{"compound": "Co4GePt", "space_group": "P-6m2", "method": "r2SCAN meta-GGA", "magnetization M [μB/atom]": 1.18}
{"compound": "WNbS₄", "system": "2D sheet", "method": "DFT (PBE)", "average nearest-neighbor distance ⟨d_NN⟩ [angstrom]": 2.431, "vertical distance between the top and bottom atoms [angstrom]": 3.140, "a [angstrom]": 3.273, "lattice constant b [angstrom]": 5.682, "average distance from the W site to its 6 nearest neighbors [angstrom]": 2.429}
{"compound": "orthorhombic Ba₃Pb₂SnO₉", "space_group": "Cmmm, #65", "system": "under an applied pressure of 10 GPa", "method": "DFT-LDA", "remark": "doubtful", "density of states within about 0.4 eV of the Fermi energy [states/eV per atom]": 0.045}
{"compound": "cobalt ditelluride", "system": "2D sheet", "method": "AM05", "E_vac − E_F [eV]": 4.71}